* ScTaNbO$_{2}$N$_{3}$ [Cmc2$_{1}$, #36], gap: HSE06, wavelength: 238, period: 100, width: 30, height: 150: r2SCAN with the gap of HSE06, with independent particles film n at 238 nm 2.68, film k at 238 nm 1.35